Simulation summary

Formula; Symmetry; Method; Remark; Electrical resistivity at 300 K [μΩ cm]
Ca-Pt-Al compound CaPtAl; P-62m; PBEsol; -; 24
tungsten phosphide (WP4); C2/c; PBEsol; doubtful; 32
Y-Zr-Pt-Al compound YZrPt4Al2; P-6m2; r2SCAN; -; 23
platinum arsenide (PtAs); P-3m1; r2SCAN; -; 9